Computed values

Compound  Space group  System  Method  Remark  Result
MgAuSb  I-4m2  neutral V_{Au}, -2% biaxial strain in the (001) plane, 24-atom supercell  OFR2  -  density of states within about 0.4 eV of the Fermi level 0.142 states/eV per atom
InSn2Sb  I-42d  (110) surface, 7.0 Å film  PBEsol  -  mean distance to the nearest neighbour 2.853 Å; distance between the film's outermost nuclei 5.359 Å; shortest distance between two atoms 2.830 Å
Cu2CdSnSe2Te2  Fmm2  Cl_{Te}, on 1 of 8 sublattice sites  rev-vdW-DF2  -  density of states within about 0.4 eV of the Fermi level 0.327 states/eV per atom
SrCaN4  C2  Ba substituting for Ca, 11.1% Ba  PBEsol  -  density of states within about 0.4 eV of the Fermi level 0.450 states/eV per atom
Ga4TeSe2S  P2/m  -  HSE06+D3  -  lattice constant a 6.552 Å; lattice constant b 3.800 Å; lattice constant c 16.45 Å; density 4.835 g/cm³; mean distance to the nearest neighbour 2.438 Å; β of the conventional cell 90.74 °
Ag2TeI6  P-31m  2D form, 1 layer thick  HISS+SOC  -  computed band gap 2.25 eV
MgHg3S4  P-43m  Au substituting for Mg, 1 in 4  r2SCAN  -  lattice constant a 5.857 Å; mean distance from the doped site to its 4 nearest neighbours 2.462 Å; change in volume per atom -0.082 %
Hf2ZrN(100)  Cmmm  7.2 Å thin film  N12  -  density of states within about 0.2 eV of the Fermi level 0.937 states/eV per atom
Cd5ZnTe6  R3  -  HSE06  -  computed widest gap near the Fermi level 1.614 eV; computed gap between filled and empty levels 1.614 eV
Mg3ZnO4  C2/m  neutral V_{Zn}, 32-site supercell  LDA  doubtful  net spin moment of the cell 0.303 μB; largest spin moment on one atom 0.080 μB
InTeS(110)  Cmcm  11.3 Å thin film  r2SCAN  doubtful: it includes the strain energy of another functional's geometry  surface energy 0.50 J/m2
BeSb2  C2/c  -  HSE06  -  energy of formation -0.03 eV/atom
Hf6CN5(010)  Cmmm  6.8 Å thin film  PBEsol  doubtful  work function 2.28 eV
CdSnZn2Te4(100)  C2/m  20.5 Å thin film  optPBE-vdW  -  density of states within about 0.2 eV of the Fermi level 0.153 states/eV per atom
BaGa2O4  Fd-3m  -  r2SCAN  -  bulk modulus 141 GPa
InAl3PAs3  P3m1  neutral V_{Al} (site 1 of 3), 32-atom supercell, referenced to the pure elements  LDA  doubtful: it includes the strain energy of another functional's geometry  defect formation energy 4.39 eV
HfZr2TiN4(11-20)  P3m1  7.7 Å thin film  r2SCAN  -  surface energy 2.55 J/m2
Fe2PtAu(110)  P4/mmm  3.8 Å thin film  PBEsol  -  work function 4.92 eV
Sc4InSeS2  P2/m  -  PBEsol  -  computed band gap 0.00 eV
LiIrBi2O6  R3  Sb_{Bi} (site 2 of 2), on 1 of 6 sublattice sites  r2SCAN+SOC  -  density of states within about 0.4 eV of the Fermi level 0.320 states/eV per atom
Ag5In2Sn  Pmmm  -  r2SCAN  -  energy of formation 0.02 eV/atom
CsVCl6  F-43m  Sn_{V}, on 1 of 4 sublattice sites  PET-OMat-S (machine-learned potential)  -  substitution energy 1.60 eV
Cs2MnBr6(111)  Fm-3m  12.2 Å thin film  EV93  -  net moment 0.33 μB/atom
Ti3ZnN  Pm-3m  neutral Ti_{Zn}, 35-atom supercell, referenced to the pure elements  PET-MAD-S 1.6 (machine-learned potential)  -  defect formation energy 0.25 eV
Ca2ZrPbO6  R3  -  SevenNet-l3i5 (machine-learned potential)  -  elastic constant C44 54.34 GPa; Poisson's ratio (Hill average) 0.307; longitudinal speed of sound in a polycrystal 5.916 km/s; transverse speed of sound in a polycrystal 3.120 km/s; elastic Debye temperature 429.1 K
LaRhSn  P31m  Bi_{Sn}, on 1 of 9 sublattice sites  HISS  -  density of states within about 0.4 eV of the Fermi level 0.477 states/eV per atom
V2PtNi8(100)  C2/m  12.4 Å thin film  WC  doubtful: it includes the strain energy of another functional's geometry  surface energy 3.46 J/m2
CaAuBi2(100)  I4/mmm  7.0 Å thin film  HSE06  -  work function 3.85 eV
Zn2Cd3HgS4Se2  P1  -  HSE06  -  energy of formation -0.70 eV/atom
Cd3Zn4SSe6  Cm  Al_{Zn} (site 3 of 4), on 1 of 12 sublattice sites  HSE06  -  computed widest gap near the Fermi level 1.769 eV; computed gap between filled and empty levels 0.000 eV
Fe3Al  Fm-3m  Ag substituting for Fe (next to 8 Fe), 1 in 24  PBEsol  -  density of states within about 0.4 eV of the Fermi level 0.986 states/eV per atom; spin polarisation near the Fermi level -27.54 %; largest spin moment on one atom 2.386 μB
Sc4PtAu2Zn(11-20)  R-3m  11.7 Å thin film  r2SCAN  -  density of states within about 0.2 eV of the Fermi level 0.698 states/eV per atom